Calculated properties

With ωB97X-D3(BJ), we obtain for gaseous Ni(CO)3(thf)⁺ (doublet, cation of: tricarbonyl(tetrahydrofuran)nickel) a Hirshfeld charge on Ni of 0.15 e, a charge per CO ligand (Hirshfeld) of 0.17 e, a Hirshfeld charge on the tetrahydrofuran ligand of 0.32 e, an unpaired spin population on nickel from Hirshfeld analysis of 0.92, a ρ<sub>spin</sub> per CO ligand (Hirshfeld) of 0.00 and a Hirshfeld spin population on the tetrahydrofuran ligand of 0.04.
With ωB97X-D3(BJ), we obtain for gaseous NiFCl⁺ (quartet, cation of: chlorofluoronickel) (remark: a ground state's spin is unsure) a Hirshfeld charge on Ni of 0.80 e, a Hirshfeld charge on F of -0.15 e, a Hirshfeld charge on Cl of 0.35 e, an unpaired spin population on nickel from Hirshfeld analysis of 1.83, an unpaired spin population on fluorine from Hirshfeld analysis of 0.31 and an unpaired spin population on chlorine from Hirshfeld analysis of 0.86.